{"formula": "BaIrSnGe", "sg": "P4/nmm, tetragonal", "case": "(100) surface, 8.4-Å-thick slab", "xc": "r²SCAN", "remark": "doubtful", "N(E) within ~0.2 eV of EF [states/eV per atom]": 0.393}
{"formula": "MnCo4", "sg": "I4/m, tetragonal", "xc": "GGA-PBEsol", "remark": "doubtful", "N(E) within ~0.2 eV of EF [states/eV per atom]": 1.347, "degree of spin polarisation around EF [%]": -28.64, "GH [GPa]": 140.1, "Young's modulus (Voigt–Reuss–Hill average) [GPa]": 341.6, "c11 [GPa]": 356.9, "c12 [GPa]": 103.2}
{"formula": "TiRuAgAl", "sg": "I-4m2, tetragonal", "case": "(100) surface, 7.5-Å-thick slab", "xc": "BEEF-vdW", "N(E) within ~0.2 eV of EF [states/eV per atom]": 0.580}
{"formula": "Ir5CuAl4", "sg": "P4/mmm", "case": "(110) surface, 4.2 Å film", "xc": "LDA", "N(E) within ~0.2 eV of EF [states/eV per atom]": 0.881}